| compound | space group | system | theory | remark | result |
|---|---|---|---|---|---|
| orthorhombic Si5GeC4 | Imm2 | - | MS2 | doubtful: it includes the strain energy of another functional's geometry | enthalpy of mixing ΔH_mix from the Imm2 end members Ge3C2 and Si3C2 -53.03 meV/atom |
| monoclinic GeO2(001) slab | C2/m | thickness t = 6.0 Å | r²SCAN | - | IP 8.75 eV |
| monoclinic La4Au3Ag | Pm | - | HISS | - | density of states within about 0.4 eV of the Fermi energy 0.652 states/eV per atom |
| Co11Pb3Si2 | P4/mmm | - | LDA | doubtful: the cell and its end members may not have kept one structure | enthalpy of mixing ΔH_mix from the Pm-3m end members Co11Si5 and Co11Pb5 -33.10 meV/atom |
| orthorhombic KThCuS3 | Cmcm | neutral vacant S site (Va_{S}) (6-fold site), 36-atom supercell, elemental reference states | vdW-DF2 | doubtful: it includes the strain energy of another functional's geometry | E_form 4.02 eV |
| Ag7Cu2 | P-1 | (100) surface, 19.2 Å film | HSE | doubtful: a label or description may not fit the structure that was computed | work function Φ 4.04 eV |
| rhombohedral Hf2V3Fe | R-3m | substitutional Zr on the Hf site (Zr_{Hf}), 1 out of 8 | SOGGA | - | substitution energy E_sub 0.14 eV |
| Cd4ZnS4Se | Imm2 | In substituting for Cd (site 4 of 4), 1 in 12 | HSE | - | computed largest energy gap near the Fermi level 1.603 eV; computed gap between the highest occupied and lowest unoccupied levels 0.000 eV |
| tetragonal Hf3Mn2Fe | P4/mmm | - | vdW-DF2 | - | magnetization M 0.15 Bohr magnetons per atom |
| MgNd2TiO6 | P21/c | - | GGA-PBEsol | - | ΔEf -3.27 eV atom⁻¹ |
| trigonal Hf3Co2Ga4 | P3 | neutral Hf-on-Ga antisite defect (Hf_{Ga}) (12-fold site), cell size N_atoms = 27 | GGA-PBEsol | - | density of states within about 0.4 eV of the Fermi energy 0.499 states/eV per atom |
| Ca3Ag3As2Sb | P31m | Au substituting for Ag, 1 in 18 | r²SCAN | - | a-axis lattice constant 7.320 Å; cell parameter along the c axis 4.350 Å; ⟨d⟩ from the doped site to its 12 NNs 3.176 Å; relative change in volume per atom -0.095 % |
| tetragonal Ti4HfGe3 | I4/mcm | - | GGA-PBEsol | - | ΔEf -0.66 eV atom⁻¹ |
| rhombohedral Al7P3As4 | R3m | neutral vacant As site (Va_{As}) (site 4 of 4), cell size N_atoms = 42 | HSE12s | doubtful | computed largest energy gap near the Fermi level 0.818 eV; net spin magnetisation per cell 0.500 Bohr magnetons; largest local magnetic moment (spin contribution) 0.047 Bohr magnetons |
| ScTiO | P4/nmm | neutral Sc vacancy, 24-atom cell | GGA-PBEsol | - | density of states within about 0.4 eV of the Fermi energy 0.682 states/eV per atom |
| tetragonal YMn2B2(100) slab | I4/mmm | thickness t = 6.9 Å | rVV10 | - | density of states within about 0.2 eV of the Fermi energy 0.895 states/eV per atom; DOS spin polarization near EF -7.54 %; largest local magnetic moment (spin contribution) 2.676 Bohr magnetons |
| Ta2Pt3S2Se8 | C2/m | sheet, 1 layer | rVV10 | - | cleaving energy 0.48 J/m2 |
| monoclinic Ga4TeSe3 | P21/m | neutral Se-on-Ga antisite defect (Se_{Ga}) (site 1 of 4), cell size N_atoms = 32 | rVV10 | - | net spin magnetisation per cell 0.994 Bohr magnetons; largest local magnetic moment (spin contribution) 0.327 Bohr magnetons |
| tetragonal FeNi2W | P4/mmm | - | r²SCAN | - | computed bandgap 0.00 eV |
| MnFeNi6 | P4/mmm | Pd substituting for Ni (next to 2 Fe, 2 Mn and 8 Ni), 1 in 24 | GGA-PBEsol | - | a-axis lattice constant 3.517 Å; cell parameter along the c axis 7.037 Å; ⟨d⟩ from the doped site to its 12 NNs 2.532 Å; relative change in volume per atom 1.472 % |
| trigonal Ti3TaIn2 | P-3m1 | - | OFR2 | - | density of states within about 0.2 eV of the Fermi energy 0.743 states/eV per atom |
| tetragonal Y5GaSe4 | I4/m | - | PET-OMAD-S (machine-learned potential) | - | ΔEf -1.67 eV atom⁻¹ |
| rhombohedral BaIrNiCu(11-20) slab | R3m | thickness t = 8.4 Å | LDA | doubtful: it includes the strain energy of another functional's geometry | surface energy γ 1.60 J/m2 |
| orthorhombic Fe5PtPdNi3(010) slab | Amm2 | thickness t = 5.4 Å | BLYP | doubtful | DOS spin polarization near EF -68.13 % |